tetragonal Au$_{3}$Ca$_{2}$Sr (P4/mmm), (101) surface plane, 10.3 Å film by MS-B86bl => work function 2.86 eV